{"compound": "the gas-phase dissociative electron attachment e⁻ + BMe(AsH3) → B(AsH3)⁻ (as loosely held pieces) + CH3", "method": "ωB97M-V//ωB97X-D3(BJ)", "remark": "not checked against measurements; a ground state's spin is unsure", "thermodynamic threshold energy at 0 K [eV]": 3.03}
{"compound": "uncovered (111) face of CoSi2 with a terminal silicon–cobalt–silicon trilayer", "system": "N atom (in C2H6N; bonded to 2 C, and to Si of the surface) of reacted Ta(NMe2)5 (split into C8H24N4Ta (on Co and Si) and C2H6N (on Si)), coverage 0.91 per nm²", "method": "r2SCAN+rVV10", "remark": "other products may be lower", "N–C bond length [Å]": 1.45, "interatomic distance of the N-Si bond (adsorbate to substrate) [Å]": 1.78, "z − z(top heavy atom of the adsorbate-free surface) [Å]": 1.8}
{"compound": "bare TiN(100)", "system": "reaction [C6H6N]* + Ru(dmbd)(CO)3 → [C6H6N]Ru(dmbd)(CO)2* + CO (Ru(dmbd)(CO)3 = tricarbonyl(2,3-dimethylbutadiene)ruthenium) at a full inhibitor layer of aniline (bound by aniline → C6H6N* + ½ H2; 4.5 per nm²), less one molecule per cell,, 1.78 nm² cell", "method": "rev-vdW-DF2//r2SCAN+rVV10", "remark": "not checked against measurements", "reaction energy from the separated reactants to the adsorbed products [eV]": 1.06, "overall reaction energy, separated reactants to separated products [eV]": 1.17}
{"compound": "amorphous indium gallium zinc oxide with an atomic ratio of In:Ga:Zn = 10:1:1", "system": "In atom (bonded to 6 O at 2.13 to 2.29 Å), defect-free, quenched sample 1", "method": "HSE06 on r2SCAN geometries", "remark": "such values missed their lab check, which had only other elements; a learned potential made the glass", "¹¹⁵In nuclear quadrupole coupling constant (C_Q) [MHz]": -232}
{"compound": "Nb + Os system (two neutral atoms in free space)", "system": "lowest electronic state found, head-on collision, by centre-of-mass energy", "method": "scalar-relativistic LDA", "remark": "not checked against measurements; lacks spin-orbit coupling, which matters here", "distance of closest approach at 1 eV [Å]": 1.578, "distance of closest approach at 3 eV [Å]": 1.549, "distance of closest approach at 10 eV [Å]": 1.473, "distance of closest approach at 30 eV [Å]": 1.345, "distance of closest approach at 100 eV [Å]": 1.146}
{"compound": "180° (10-10) domain wall in wurtzite AlN containing a V_Al–O_N defect complex", "system": "the zigzag inversion boundary IDB*, charge -2, defect at (0.333, 0.667, 0) and (0.333, 0.667, -0.5) of the non-polar parent's cell, one defect per 93 Å² of wall, wall moving held flat", "method": "r2SCAN+rVV10", "remark": "not checked against measurements; the defect partly reverses its neighbours; uncorrected for its images' field, which can attract the wall", "barrier to the wall stepping through the defect in the more favorable direction [eV]": 1.810, "ΔE‡ of the domain-wall step through the defect, harder direction [eV]": 2.269, "overall activation energy for the domain wall to cross the defect, easier direction [eV]": 3.440, "overall barrier to wall passage through the defect, higher-barrier direction [eV]": 4.305}
{"compound": "gas-phase reaction BiMe3 → BiMe2 + Me", "method": "a collision-limit estimate on ωB97M(2)//PBE0-D3(BJ)", "remark": "not checked against measurements", "log10 k∞ (s⁻¹), upper bound, 200 °C": -5.9, "log10 k∞ (s⁻¹), upper bound, 300 °C": -1.7, "log10 k∞ (s⁻¹), upper bound, 400 °C": 1.3}
{"compound": "adsorbed O atom on the bare (110) surface of InAs", "system": "coverage 0.64 per nm²", "method": "rev-vdW-DF2//r2SCAN+rVV10", "remark": "the same calculation in r2SCAN+rVV10 missed its lab check; a bond of the surface opens", "energy of adsorption, negative when adsorption is favorable [eV]": -4.39, "adsorption energy per half O2 molecule consumed, free O2 as reference [eV]": -1.31}
{"compound": "Si(100)-(2×1), with one H on each dimer atom", "system": "band of the rock of CH3 bonded to N (mixed with the rock of CH3 bonded to C; the lower in wavenumber of 2 such; 5 modes per cell) at the reacting site after the step Si-H* + Hf(NEtMe)4 → Si-Hf(NEtMe)3* + HNEtMe, 1.2 nm² cell", "method": "r2SCAN+rVV10", "remark": "the product may have lower forms", "relative weight of the specified vibration in the band [%]": 55}
{"compound": "Si:Bi (Fd-3m, [Bi] = 9.2×10²⁰ cm⁻³, 1.85% of Si sites)", "system": "periodic array of neutral dopants, at the undoped r2SCAN lattice, no spin-orbit coupling", "method": "DFT-r2SCAN", "remark": "not checked against measurements", "v_doped/v_undoped (band velocity at the Fermi surface, supercell folding corrected)": 0.99, "Fermi-surface spectral weight of the unfolded band [%]": 94, "Bi-derived fraction of the band at the Fermi level EF [%]": 5.2, "replaced-atom character of the undoped band at the Fermi surface [%]": 1.9}
{"compound": "tetragonal PTO", "space_group": "P4mm, no. 99", "system": "aluminum interstitial (Al_i)", "method": "DFT-HSE06", "remark": "a lower state may be missing; the host's gap is unsure; this method missed its lab check", "(3+/2+) triple donor level above the valence band [eV]": 2.50, "(3+/2+) triple donor level below the conduction band [eV]": 0.64}
{"compound": "NiF + F⁻ channel of DEA to gaseous NiF2", "method": "r2SCAN-D4//ωB97X-D3(BJ)", "remark": "not checked against measurements; an electronic state is unsure", "thermodynamic threshold energy at 0 K [eV]": 2.08}
{"compound": "H + Hg system (two neutral atoms in free space)", "system": "lowest electronic state found, head-on collision, by centre-of-mass energy", "method": "scalar-relativistic ωB97M-V", "remark": "not checked against measurements", "distance of closest approach at 1000 eV [Å]": 0.2277, "distance of closest approach at 3000 eV [Å]": 0.1327}
{"compound": "amorphous SiO2 with 4.1 OH per nm²", "system": "N atom (in C5H9N2, which has no bond to the surface; bonded to 3 C; one of 2 alike) of reacted 1,3-dimethylimidazol-2-ylidene (turned into C5H9N2 (with H from the slab, with no bond to the surface)), coverage 0.69 per nm²", "method": "r2SCAN on r2SCAN+rVV10 geometries", "remark": "one small patch, and a learned potential made the glass; the surface is metastable, as it has a lower form; other products may be lower", "atoms-in-molecules (AIM) charge on N in the ground state [e]": -1.34, "final-state partial charge on N from Bader analysis, including the charge of the core hole [e]": -1.21, "adsorbate Bader electron gain in the core-hole state (overstates charge transfer)": 0.07}
{"compound": "gaseous Sb(NH2)2⁻", "system": "anion of: diamidoantimony", "method": "ωB97M-V//ωB97X-D3(BJ)", "ground-state multiplicity": 1}
{"compound": "amorphous In-Ga-Zn oxide (In:Ga:Zn = 2:2:1)", "system": "O atom (bonded to 2 In and 1 Ga; 3.96 Å from the defect) at interstitial H (charge -1; as H on metal; nearest metals In at 1.8 Å, Ga at 2.7 Å, In at 2.9 Å, Ga at 3.3 Å and Ga at 3.7 Å)", "method": "HSE06 on r2SCAN geometries", "remark": "such values missed their lab check; a learned potential made the glass; usually not the lowest form at this charge; includes a lasting rearrangement of the glass", "C_Q (e²qQ/h) of ¹⁷O [MHz]": 5.63}